Calculated properties

rhombohedral NiAu₂O₄ (R-3m), temperature: 300, grain: 50 by Boltzmann equation in PET-OMat, on a structure that the potential relaxed and DFT didn't → mean phonon thermal conductivity κph at 300 K and 50 nm grain size from the Boltzmann transport equation with a machine-learned interatomic potential 2.50 W/m·K
hexagonal Au₃InGa₂O₆ (P6₃/mcm), temperature: 300, grain: 50 by Boltzmann equation in PET-MAD, on a structure that the potential relaxed and DFT didn't → mean phonon thermal conductivity κph at 300 K and 50 nm grain size from the Boltzmann transport equation with a machine-learned interatomic potential 5.91 W/m·K
rhombohedral Cu₃VTeS₃ (R3m), temperature: 300, grain: 50 by Boltzmann equation in PET-MAD, on a structure that the potential relaxed and DFT didn't → mean phonon thermal conductivity κph at 300 K and 50 nm grain size from the Boltzmann transport equation with a machine-learned interatomic potential 2.27 W/m·K
HgGa2SnP4 (I-42m), temperature: 300, grain: 50 by Boltzmann equation in PET-MAD, on a structure that the potential relaxed and DFT didn't → mean phonon thermal conductivity κph at 300 K and 50 nm grain size from the Boltzmann transport equation with a machine-learned interatomic potential 3.61 W/m·K